First-principles data

We ran PET-OMat-S (machine-learned potential) on Mg<sub>3</sub>Sr in P6<sub>3</sub>/mmc and found that its ΔE<sub>mix</sub> vs. P63/mmc Sr and P63/mmc Mg is -8.284 meV per atom.